DFT results

a calculation of masses (PBEsol's bands fitted to HSE06's, without spin-orbit coupling) predicts that SrAl2Te4 [I422] (carriers: electrons) has a min[E_CB2(k) − E_CB1(k)] for k near the CBM (HSE06) of 1.47 eV.

a calculation of masses (PBEsol's bands fitted to HSE06's, with spin-orbit coupling) predicts that TlInI₂ [Fm-3m, cubic] (carriers: electrons) has a min[E_CB2(k) − E_CB1(k)] for k near the CBM (HSE06) of 0.65 eV and a limited density-of-states mass m_d for electrons with the HSE06 hybrid functional of 0.26 m_0.